First-principles data

Compound, Case, Theory, Remark, Result
a-In–Ga–Zn–O with cation ratio In:Ga:Zn = 5:1:3, "O atom (bonded to 4 In at 2.12 to 2.41 Å), quenched structure 6, no defects", HSE06 on r²SCAN geometries, "such values missed their lab check; a learned potential made the glass; the sign means little, as η is near 1", ¹⁷O quadrupole coupling constant (C_Q) -2.82 MHz
amorphous In-Ga-Zn oxide (In:Ga:Zn = 1:1:4), "O atom (bonded to 1 Ga and 2 Zn; 3.08 Å from the defect) at an O vacancy (charge 0; the missing O was bonded to 4 Zn; nearest metals Zn at 1.6 Å, Zn at 1.7 Å, Zn at 1.8 Å, Zn at 1.8 Å and Ga at 3.5 Å)", LAK on r²SCAN geometries, such values missed their lab check; a learned potential made the glass, ¹⁷O quadrupole coupling constant (C_Q) 5.18 MHz
a-In–Ga–Zn–O with cation ratio In:Ga:Zn = 2:3:1, "O atom (bonded to 3 In and 1 Zn; 2.73 Å from the defect) at an O vacancy with one H 6.0 Å away (charge -1; as H on metal; the missing O was bonded to 1 In and 2 Ga; the metals nearest to the vacant site are In at 2.0 Å, Zn at 2.3 Å, Ga at 2.5 Å, Ga at 3.0 Å and In at 3.1 Å)", r2SCAN, "such values missed their lab check; a learned potential made the glass; it may ionize in a larger cell; metals trap two of the electrons, and in HSE06 such forms are almost never as stable as charge +1", ¹⁷O quadrupole coupling constant (C_Q) -2.01 MHz; quadrupolar asymmetry 0.36
am-Ga2O3, "O atom (bonded to 3 Ga; 2.79 Å from the defect) at interstitial H (charge +1; as a hydroxyl; nearest metals Ga at 2.3 Å, Ga at 2.3 Å, Ga at 2.5 Å, Ga at 2.5 Å and Ga at 3.1 Å)", r2SCAN, such values missed their lab check; a learned potential made the glass, ¹⁷O quadrupole coupling constant (C_Q) 5.95 MHz; quadrupolar asymmetry 0.56
amorphous InZnO_x (In/Zn = 1/2), "O atom (bonded to 3 In and 1 Zn; 3.69 Å from the defect) at interstitial H (charge -1; as a hydroxyl; nearest metals Zn at 2.2 Å, Zn at 2.5 Å, Zn at 2.6 Å, In at 2.8 Å and In at 2.9 Å)", HSE06 on r²SCAN geometries, "such values missed their lab check; a learned potential made the glass; it may ionize in a larger cell; metals trap two of the electrons, and in HSE06 such forms are almost never as stable as charge +1", ¹⁷O quadrupole coupling constant (C_Q) 3.80 MHz
amorphous InGaO_x (In/Ga = 3/1), "O atom (bonded to 3 In; 2.75 Å from the defect) at an O vacancy holding two H (charge 0; as two H on metals; the missing O was bonded to 4 In; nearest metals In at 2.2 Å, In at 2.2 Å, In at 2.2 Å, In at 2.4 Å and In at 3.7 Å)", r2SCAN, such values missed their lab check; a learned potential made the glass, ¹⁷O quadrupole coupling constant (C_Q) 5.19 MHz; quadrupolar asymmetry 0.33
amorphous In-Ga-Zn oxide (In:Ga:Zn = 3:2:1), "O atom (neighbours Ga at 2.02 Å (which has 4 O), In at 2.17 Å (6 O), In at 2.23 Å (6 O), In at 2.23 Å (5 O); 2.44 Å from the defect) at an O vacancy holding one H (charge +1; as H on metal; the missing O was bonded to 2 In and 1 Ga; nearest metals Ga at 1.8 Å, In at 2.2 Å, In at 2.3 Å, In at 3.6 Å and Ga at 3.7 Å)", LAK on r²SCAN geometries, such values missed their lab check; a learned potential made the glass, ¹⁷O quadrupole coupling constant (C_Q) 2.94 MHz; quadrupolar asymmetry 0.48
amorphous InZnO_x (In/Zn = 2/1), "O atom (bonded to 3 In; 2.64 Å from the defect) at an O vacancy holding one H (charge -1; as H on metal; the missing O was bonded to 3 In; nearest metals In at 1.7 Å, In at 2.3 Å, In at 2.5 Å, In at 3.0 Å and In at 3.0 Å)", HSE06 on r²SCAN geometries, "such values missed their lab check; a learned potential made the glass; the structure isn't a minimum in HSE06; it may ionize in a larger cell; metals trap two of the electrons, and in HSE06 such forms are almost never as stable as charge +1", ¹⁷O quadrupole coupling constant (C_Q) 5.22 MHz
amorphous InGaO_x (In/Ga = 1/1), "O atom (bonded to 1 In and 2 Ga; to 2 In and 2 Ga without the defect; 2.67 Å from the defect) at an O vacancy (charge 0; the missing O was bonded to 3 In and 1 Ga; nearest metals In at 1.7 Å, Ga at 1.8 Å, In at 2.2 Å, In at 2.6 Å and Ga at 3.0 Å)", LAK on r²SCAN geometries, "such values missed their lab check; a learned potential made the glass; the sign means little, as η is near 1", ¹⁷O quadrupole coupling constant (C_Q) 3.71 MHz
amorphous InZnO_x (In/Zn = 1/3), "O atom (bonded to 3 In; 2.57 Å from the defect) at interstitial H (charge -1; as a hydroxyl; nearest metals In at 2.4 Å, In at 2.5 Å, Zn at 2.6 Å, Zn at 2.8 Å and In at 3.0 Å)", LAK on r²SCAN geometries, "such values missed their lab check; a learned potential made the glass; it may ionize in a larger cell; metals trap two of the electrons, and in HSE06 such forms are almost never as stable as charge +1", ¹⁷O quadrupole coupling constant (C_Q) 3.90 MHz
amorphous In-Ga-Zn oxide (In:Ga:Zn = 3:1:2), "O atom (bonded to 2 In and 2 Zn; 2.72 Å from the defect) at an O vacancy with one H 3.6 Å away (charge -1; as H on metal; the missing O was bonded to 3 In and 1 Ga; the metals nearest to the vacant site are Zn at 1.5 Å, Ga at 1.6 Å, In at 2.5 Å, Zn at 2.8 Å and Zn at 3.5 Å)", HSE06 on r²SCAN geometries, "such values missed their lab check; a learned potential made the glass; it may ionize in a larger cell; metals trap two of the electrons, and in HSE06 such forms are almost never as stable as charge +1", ¹⁷O quadrupole coupling constant (C_Q) 1.44 MHz
amorphous In-Ga-Zn oxide (In:Ga:Zn = 1:2:1), "O atom (bonded to 2 In, 1 Ga and 1 Zn; 2.87 Å from the defect) at interstitial H (charge -1; as H on metal; nearest metals Ga at 1.6 Å, Zn at 2.1 Å, In at 2.8 Å, Zn at 3.0 Å and Zn at 3.2 Å)", HSE06 on r²SCAN geometries, such values missed their lab check; a learned potential made the glass; usually not the lowest form at this charge, ¹⁷O quadrupole coupling constant (C_Q) 2.93 MHz